DFT results

Formula; Symmetry; Method; Remark; Mixing energy relative to Rh3Co3Al2 and Ag3Co3Al2 in the Pm structure [meV per atom]
AgRh5Co6Al4; Cm, #8; PET-OMat-S (machine-learned potential); doubtful: the cell and its end members may not have kept one structure; 25.90